According to HSE06-D3(BJ)//r²SCAN+rVV10, the reaction AsH3(g) → AsH2* + H* (dissociative adsorption) at neighbouring atoms of two dimers in one row (bare Si and bare Si) on adsorbate-free Si(001)-(2×1) (2.36 nm² surface cell) (remark: r2SCAN+rVV10 missed its lab check on barriers; a state with two lone dangling bonds may have a lower, spin-polarized form) has an activation barrier (from the adsorbed state) of 0.31 eV, a transition-state energy (relative to the separated reactants) of -0.89 eV and a reverse barrier of 1.53 eV.
According to HSE06-D3(BJ)//r²SCAN+rVV10, the etch step (*O)3SiF + HF(g) + HF(g) → (*O)2SiF2 + *OH + HF(g) (HF breaking the Si-O back bond, with a second HF as the proton's relay) on a-SiO₂ (1.4 free OH nm⁻²) (Si center, neighbors before reaction F (1.58 Å), O (1.63 Å), O (1.63 Å) and O (1.65 Å), scission of the 1.65 Å bond, 1.45 nm² cell) (remark: r2SCAN+rVV10 missed its lab check on barriers; a lower adsorbed state, with the proton already passed, may exist; a lower path may exist; one patch of a glass that a learned potential made; one site of one small amorphous model; other bonds change too; the surface is metastable, as it has a lower form) has an activation barrier (from the adsorbed state) of 1.11 eV and an overall barrier (largest rise from any state to a later one, desorption included) of 1.11 eV.